With r²SCAN, we obtain for AlIr4Sr2Ge3 (space group P-4m2, tetragonal) a computed energy band gap of 0.00 eV. With r2SCAN+rVV10, we obtain for NpAgRbCl6 (space group P-31c, trigonal) a computed energy band gap of 1.45 eV. With r²SCAN, we obtain for Pt3HfSc2Ge3 (space group Amm2, orthorhombic) a computed energy band gap of 0.00 eV. Calculations on Co2Ge3Se3 (space group R-3, rhombohedral) with HSE06 yield a computed energy band gap of 1.15 eV. Calculations on C13H11N3O2S (space group P-1, triclinic) with r2SCAN+rVV10 yield a computed energy band gap of 3.27 eV. With HSE06, we obtain for C15H8Cl4N2O (space group P-1, triclinic) a computed energy band gap of 3.30 eV. With HSE06, we obtain for Pb2Zn3P2O14Te2 (space group P21/c, monoclinic) a computed energy band gap of 4.24 eV. With HSE06, we obtain for TlHBr2 (space group I4/mcm, tetragonal) a computed energy band gap of 2.76 eV. Calculations on Pd3NiK3O8 (space group C2/m, monoclinic) with HSE06 yield a computed energy band gap of 2.25 eV. Calculations on sodium metasilicate (Na2SiO3) (space group Cmc21, orthorhombic) with GW (G0W0@r2SCAN) yield a computed energy band gap of 7.58 eV. With GW (G0W0@r2SCAN), we obtain for V2Bi4O11 (space group Cm, monoclinic) a computed energy band gap of 4.14 eV. With r2SCAN+rVV10, we obtain for AgErFr2Br6 (space group Fm-3m, cubic) (remark: 4f levels left out) a computed energy band gap of 3.71 eV.